HSE06 with independent particles gives chalcopyrite AgAlSe2 (space group I-42d) (wavelength: 589) a HSE06 absorption coefficient at 589 nm of 0 per μm and an ion-clamped IPA dielectric constant computed on HSE06 bands of 5.66.